First-principles data

| formula | symmetry | system | functional | calculated energy gap [eV] |
|---|---|---|---|---|
| Zn5HgSe3Te3 | P3m1 | +4.5% shear strain between [11-20] and [1-100] | r2SCAN meta-GGA | 0.61 |
| In3GaS4 | P3m1, trigonal | - | HSE06 hybrid DFT | 1.58 |
| Sr3Ga2S6 | I4/mmm | - | HSE06 hybrid DFT | 0.00 |
| CuInSb | I4mm, tetragonal | - | sX-LDA | 0.00 |
| Sr4CrFeO6 | C2/m, monoclinic | - | HSE06 hybrid DFT | 1.81 |
| Li2CdSiTe4 | I-42m | - | r2SCAN meta-GGA | 1.65 |
| Mg2PbZnSe4 | Pm, monoclinic | - | HSE06 hybrid DFT | 1.58 |
| SrBi2S4 | R3m, rhombohedral | R3m atomic arrangement with 10% mixed pairs | MS0 | 0.00 |